Computed values

compound	space group	theory	remark	excess enthalpy over a mechanical mixture of F-43m ScPtCuSn and F-43m ScNiCuSn [meV/atom]
Sc2NiPtCu2Sn2	P-4m2	PET-OMat-S (machine-learned potential)	doubtful: the cell and its end members may not have kept one structure	2.488